DFT results

[DD-r2SCAN] monoclinic HfO2 [P21/c], Ti on Hf's site next to interstitial Li, in its lowest form at each charge (remark: the supercell may bias an open shell's anisotropy; not checked against measurements): slope of the formation energy with tensile biaxial strain in the (001) plane (charge -1, Fermi level at the valence band top) = -82 meV/%, slope of the formation energy with tensile strain under uniaxial stress along [100] (charge -1, Fermi level at the valence band top) = -92 meV/%
[DD-r2SCAN] α-Al₂O₃, Ag interstitial defect (Agᵢ), charge-state-specific ground-state geometry (remark: the same atoms are lower as another defect; the supercell may bias an open shell's anisotropy; not checked against measurements): slope of the formation energy with tensile biaxial strain in the (001) plane (charge +3, Fermi level at the valence band top) = -119 meV/%, slope of the formation energy with tensile strain under uniaxial stress along [100] (charge +3, Fermi level at the valence band top) = -42 meV/%
[DD-r2SCAN] quartz (SiO₂) [P3₂21, no. 154], N–Ga defect pair (NO–GaSi), charge-state-specific ground-state geometry (remark: the supercell may bias an open shell's anisotropy; not checked against measurements): slope of the formation energy with tensile biaxial strain in the (001) plane (charge -1, Fermi level at the valence band top) = -63 meV/%, slope of the formation energy with tensile strain under uniaxial stress along [100] (charge -1, Fermi level at the valence band top, minimum over orientations) = -47 meV/%, slope of the formation energy with tensile strain under uniaxial stress along [100] (charge -1, Fermi level at the valence band top, maximum over orientations) = -7 meV/%